Simulation summary

Mg$_2$SnS$_4$ [No. 62] / HSEsol / calculated band gap: 3.28 eV; vs expt.: band gap 2.05 eV (orthorhombic, approximate)
SnICl [No. 62] / r²SCAN+rVV10 / energy of formation: -0.87 eV/atom
SrMgMnSb$_2$ [No. 5] / r²SCAN / density: 4.64 g/cm³ / energy above competing phases: 8 meV/atom / cohesive energy: 3.17 eV/atom
MnTlP [No. 129] / r²SCAN+rVV10 / largest atomic moment: 3.58 μB / magnetisation: 0.00 T / size of the spin polarisation at Fermi level: 0.0 % / lead of parallel spins over the best other order: -310 meV per magnetic atom
LiHS [Ama2] / r²SCAN+rVV10 / density: 1.44 g/cm³ / energy above competing phases: -27 meV/atom / cohesive energy: 3.21 eV/atom; vs expt.: LiHS (P42/mmc): density 1.38 g/cm³
Co2Cr3RhS8 [R-3m] / r²SCAN / largest atomic moment: 2.65 μB / magnetisation: 0.14 T / lead of parallel spins over the best other order: -72 meV per magnetic atom
BaCdHf$_2$Se$_6$ [No. 162] / r²SCAN+rVV10 / volume: 29.5 Å³/atom
CuMo$_3$S$_3$ [No. 194] / r²SCAN / energy of formation: -0.53 eV/atom
Cs$_2$ZnSiO$_4$ [No. 42] / r²SCANh / calculated least direct gap: 4.40 eV / density: 4.26 g/cm³ / energy above competing phases: 32 meV/atom
Cs2Pb2O3 [R-3m] / an optimally tuned hybrid (PBE-based) / tuned share of exact exchange at short range: 20.4 % / spread of the Wannier function that it's tuned on: 1.55 Å²
LaRh$_2$Si [No. 63] / r²SCAN / net moment: 0.00 μB/atom
LiMnO [No. 139] / PBE / largest atomic moment: 2.91 μB / magnetisation: 0.00 T / size of the spin polarisation at Fermi level: 0.0 % / lead of parallel spins over the best other order: -201.8 meV per magnetic atom